Simulation summary

We ran VASP (PBE, one k-point) on vacancy–P in 1.9 µm of silicon, doped to 2e14 cm⁻³ and found that its first level above the valence edge is 0.628 eV, its last level's depth under the conduction edge is 0.179 eV and its log10 of the dark current is -11.7 A/cm².

We ran VASP (PBE, one k-point) on the Te–Ga pair in 7 µm thick Si doped to 3 × 10¹⁵ cm⁻³ and found that its first level above the valence edge is 0.836 eV, its last level's depth under the conduction edge is 0.318 eV and its log10 of the dark current is -19.8 A/cm².